First-principles data

Within r2SCAN, monoclinic Sm2O3 (C2/m) (remark: 4f moments left out) is found to have a magnetic moment of 0.0 μB/atom.
hexagonal LaNi2 (P6/mmm) was studied in r2SCAN, where its density equals 7.41 g/cm³, its energy above competing phases equals 14 meV/atom, its cohesive energy equals 4.68 eV/atom and its states at Fermi level equals 0.44 per eV per atom.
the orthorhombic LaRhGe (001) surface (Pnma) was studied in r2SCAN, where its surface energy equals 0.8 J/m2.
SiC:N ([N] = 3×10¹³ cm⁻³, ε = +0.15%) was studied in effective-mass theory with HSE06 parameters and dopant level, in ionisation statistics, where its freeze-out temperature equals 55.5 K.